formula	functional	remark	result
monoclinic alumina(100)/tetragonal PZT 50/50 (110) [perovskite (100)] interface	r2SCAN+rVV10	-	ideal work of separation (W_sep) 1.94 J/m^2; d_min (film–substrate) 1.94 Å; interfacial dipole 1.35 eV
Fm-3m CoSi2(111) on R-3m Sb2Te2Se(0001), fit 2	r2SCAN+rVV10	this method failed a lab check: work of separation	ideal work of separation (W_sep) 0.438 J/m^2
wurtzite-derived Mg2PN3(100)/cubic calcium oxide (100) heterointerface	r2SCAN+rVV10 with HSE06 band edges	-	valence band lineup (film measured from the substrate) 1.21 eV; conduction band lineup (film measured from the substrate) 1.05 eV
cadmium telluride (001)/chromium interface	DFT (r2SCAN)	-	interface energy E_int 1.80 J/m^2
tantalum nitride (110)/1L-MoSe2 contact	r2SCAN+rVV10 with HSE06 band edges	this method failed a lab check: a barrier's change between two contacts, against spectra	n-type SBH 0.591 eV; p-type SBH 1.21 eV
trigonal magnesium chloride (0001)/monoclinic SrBi2O4(100) heterointerface	r2SCAN+rVV10 with HSE06 band edges	-	valence band lineup (film measured from the substrate) -3.58 eV; conduction band lineup (film measured from the substrate) -0.115 eV
cubic lead sulfide (111)/orthorhombic Cs2Se3(110) interface	r2SCAN+rVV10	-	ideal work of separation (W_sep) 0.368 J/m^2; d_min (film–substrate) 3.07 Å; interfacial dipole 0.528 eV
I4/mmm Gd2BiO2(101) on I41/a CaMoO4(001)	r2SCAN+rVV10	-	d_min (film–substrate) 2.10 Å; interfacial dipole -1.91 eV
I41/a CaZnF4(112) on P63mc CdS(11-20)	r2SCAN+rVV10 with HSE06 band edges	-	valence band lineup (film measured from the substrate) -3.35 eV; conduction band lineup (film measured from the substrate) 2.29 eV
perovskite gadolinium scandate (001)/cubic barium stannate (110) interface	r2SCAN+rVV10	-	ideal work of separation (W_sep) 3.16 J/m^2; d_min (film–substrate) 2.06 Å; interfacial dipole -0.336 eV
R-3m RbNdO2(10-14) on Pm-3m LaAlO3(100)	r2SCAN+rVV10	-	ideal work of separation (W_sep) 2.85 J/m^2; d_min (film–substrate) 1.82 Å; interfacial dipole -2.44 eV
C2/c Ta6S(001) on P213 CoSi(110)	r2SCAN+rVV10	-	ideal work of separation (W_sep) 4.55 J/m^2; d_min (film–substrate) 2.32 Å; contact potential -1.40 eV
cubic scandium monoselenide (100)/cubic tantalum nitride (100) interface	r2SCAN+rVV10	-	ideal work of separation (W_sep) 1.43 J/m^2; d_min (film–substrate) 2.13 Å; contact potential -0.128 eV
rocksaline MgMoN2(0001)/titanium dioxide (110) (P4_2/mnm) heterointerface	r2SCAN+rVV10 with HSE06 band edges	-	valence band lineup (film measured from the substrate) 3.29 eV; conduction band lineup (film measured from the substrate) 1.19 eV
AlGaAs2(110)/ruthenium aluminide interface	r2SCAN with HSE06 band edges	this method failed a lab check: a barrier's change between two contacts on one III–V crystal; this method failed a lab check: a barrier's change between two nitrides or other such compounds on Si or Ge	n-type SBH 0.837 eV; p-type SBH 0.902 eV
F-43m GaSb(110) on F-43m InP(110)	r2SCAN+rVV10 with HSE06 band edges	-	valence band lineup (film measured from the substrate) 1.08 eV; conduction band lineup (film measured from the substrate) 0.311 eV
hexagonal Al5C3N(0001) with a CsCl-type LiTl(111) overlayer	r2SCAN+rVV10 with HSE06 band edges	this method failed a lab check: a barrier's change between two metals on one substrate	n-type SBH 0.484 eV; p-type SBH 1.82 eV
monolayer MoTe2 on CoSi2(110)	r2SCAN+rVV10 with HSE06 band edges	this method failed a lab check: a barrier's change between two contacts, against spectra	n-type SBH 0.516 eV; p-type SBH 0.859 eV
In0.1875Ga0.8125As0.8125Sb0.1875/Al0.3125Ga0.6875As on GaAs(001)	HSE06 with spin–orbit coupling	-	conduction band lineup (second layer measured from the first layer) 0.376 eV; valence band lineup (first layer measured from the second layer) 0.533 eV; theoretical band gap Eg of the first layer 0.810 eV; theoretical band gap Eg of the second layer 1.72 eV
IrSi on GaAs(001)	r2SCAN with HSE06 band edges	this method failed a lab check: a barrier's change between two contacts on one III–V crystal; this method failed a lab check: a barrier's change between two nitrides or other such compounds on Si or Ge	n-type SBH 0.694 eV; p-type SBH 0.532 eV
fcc copper(111)/tin selenide (010) (Cmcm) interface	r2SCAN+rVV10	-	d_min (film–substrate) 2.66 Å; interfacial dipole 0.817 eV
tetragonal lanthanum oxychloride (001)/cubic potassium zinc fluoride (100) heterointerface	r2SCAN+rVV10 with HSE06 band edges	-	valence band lineup (film measured from the substrate) -0.584 eV; conduction band lineup (film measured from the substrate) -1.36 eV
tetragonal tungsten disilicide (101)/titanium disilicide (010) (Fddd) interface	r2SCAN+rVV10	-	ideal work of separation (W_sep) 2.78 J/m^2; d_min (film–substrate) 2.28 Å; contact potential 0.797 eV
fcc aluminum(111)/tetragonal Ba2ZnN2(110) interface, lattice match 4	r2SCAN+rVV10	-	d_min (film–substrate) 1.91 Å; interfacial dipole 2.05 eV